DFT results

compound  symmetry  theory  remark  ΔE_f [eV per atom]
Zr3BN  R-3  DFT (r2SCAN)  -  -0.98
IrNiCu2  Pmm2, orthorhombic  hybrid DFT (HSE06)  doubtful: it includes the strain energy of another functional's geometry  0.18
SrMgZn  P4/nmm, tetragonal  DFT-PBEsol  -  -0.15
ordered Ga0.5In0.5As0.5Sb0.5  Pmm2, orthorhombic  DFT (r2SCAN)  -  -0.28